## NbCr₂Ga [Ama2, No. 40]
PBEsol results
mass per unit volume: 8.250 g/cc
average distance from each atom to its closest neighbor: 2.421 Å
lattice parameter a: 4.760 Å
lattice constant b: 6.696 Å
lattice parameter c: 6.735 Å
mean Cr–neighbor distance (14 nearest neighbors): 2.759 Å

## KNaH₂ [P4/mmm, No. 123]
PBEsol results
mass per unit volume: 1.457 g/cc
average distance from each atom to its closest neighbor: 2.630 Å
mean Na–neighbor distance (6 nearest neighbors): 2.634 Å
mean K–neighbor distance (6 nearest neighbors): 2.634 Å